rhombohedral Au2Cu3 [R-3m], (0001) surface plane, 3.6 Å thick | HSE12 (remark: doubtful: the k-mesh, or the interpolation on it, may be too coarse) | work function: 5.06 eV
rhombohedral Ti2GeN [R-3m], (11-20) surface plane, 4.5 Å thick | PBEsol | work function: 3.26 eV
orthorhombic NbPd2 [Immm], (010) surface plane, 11.7 Å thick | BLYP | work function: 3.79 eV
rhombohedral CaAg4ZnGa2 [R-3m], (10-10) surface plane, 5.1 Å thick | HSE06 | work function: 3.80 eV
tetragonal BaPt2Al2 [P4/nmm], (100) surface plane, 11.1 Å thick | r²SCAN+SOC | work function: 3.30 eV
tetragonal Co2PdNi [I-4m2], (100) surface plane, 3.6 Å thick | PBEsol | work function: 4.93 eV
tetragonal La4Cu2O [I4/mmm], (100) surface plane, 4.9 Å thick | HISS | work function: 2.53 eV
YIr2O6, (11-20) surface slab, thickness ≈ 10 Å, indices referred to the ordered cell, N substituted for the outermost O | r²SCAN | work function: 5.89 eV
tetragonal RhIn4 [P4/mmm], (001) surface plane, 17.9 Å thick | TASK (remark: doubtful) | work function: 3.70 eV
Hf2CSe [P63/mmc], (11-20) surface, 8.5 Å film | r²SCAN+SOC | work function: 3.72 eV
orthorhombic Hf2Ga2Al [Fdd2], (100) surface plane, 9.3 Å thick | HSE06 | work function: 4.03 eV
monoclinic MnFeS3 [P2_1/m], (010) surface plane, 8.1 Å thick | HSE06 (remark: doubtful) | work function: 5.35 eV
hexagonal ThPtAl [P-62m], (10-10) surface plane, 18.7 Å thick | TASK | work function: 2.26 eV
monoclinic Sn2Si5C [Cm], (010) surface plane, 5.8 Å thick | PBEsol | work function: 4.62 eV
monoclinic Ag4Zn2Ga5 [C2/m], (110) surface plane, 8.7 Å thick | r²SCAN+SOC | work function: 4.23 eV
Cu2AlTeSe2 [Cmc21], (100) surface, 11.8 Å film | WC | work function: 5.51 eV
tetragonal Ta3W4Cr [P4/mmm], (110) surface plane, 6.7 Å thick | PBEsol | work function: 4.83 eV
tetragonal TaMoO4 [I4_1md], (110) surface plane, 9.7 Å thick | PBEsol | work function: 5.04 eV
HfPtPd2, (100) surface slab, ~10 Å thick ({110} of the parent tetragonal lattice), outermost Pd replaced by Ni | r²SCAN | work function: 4.14 eV
La3Ag2Al4, (001) surface slab, thickness ≈ 8 Å, indices referred to the ordered cell, Zn substituted for the outermost Al | HSE06 | work function: 3.00 eV
MnFe3PtNi3 [P4mm], (110) surface, 3.7 Å film | HSE06 | work function: 4.28 eV
Ir4InSe8 [F-43m], (001) surface, 15.9 Å film | HSE06 | work function: 5.52 eV
monoclinic Mo2VSe6 [Cm], 2D sheet, 2-layer | rVV10 | work function: 5.45 eV
monoclinic AuAsO3 [C2/m], (100) surface plane, 9.7 Å thick | PBEsol | work function: 5.70 eV